Calculated properties

Formula & Symmetry & Functional & Modulus of elasticity in shear [GPa] & Elastic modulus (E) [GPa] \\
\hline
AuCu$_8$Ag$_{16}$P$_7$Se$_{32}$ & P1 & DFT (r2SCAN) & 13 & 35 \\
Heusler AlHfCo$_2$ & - & DFT (r2SCAN) & 109 & 267 \\
Sn$_7$MnHg$_8$Ag$_{16}$Se$_{32}$ & Cm & r²SCAN+rVV10 & 10 & 28 \\
Mg$_5$BaGe$_2$ & Immm & DFT (r2SCAN) & 36 & 85 \\
SrRh2Al3 & Cmcm & DFT (r2SCAN) & 46 & 120 \\
Be$_2$AuTi$_2$ & P4/mbm & DFT (r2SCAN) & 105 & 256 \\
Zn$_6$VO$_{16}$P$_3$ & P1 & DFT (r2SCAN) & 24 & 58 \\
PdHoAs & Pnma & DFT (r2SCAN) & 57 & 147 \\